WCu5PtNi [I4mm] by r2SCAN (remark: doubtful: it includes the strain energy of another functional's geometry) -> mixing energy relative to WPt₆Ni and WCu₆Ni in the P4/mmm structure -12.69 meV per atom